First-principles data

- CsY₂₁Ni₁₄Si₁₄Cl₁₄ (P-3): r2SCAN+rVV10 magnetic moment 0.00 μB/atom